With RPBE//rev-vdW-DF2, we obtain for HCOOH* → COOH* + H* on Ru(0001) already carrying 9.8 × 10¹⁴ CO/cm² (surface cell area 1.02 nm²) (remark: any barrier to entering the layer is left out) an Ea,app (from the gas-phase reactant) of 1.24 eV.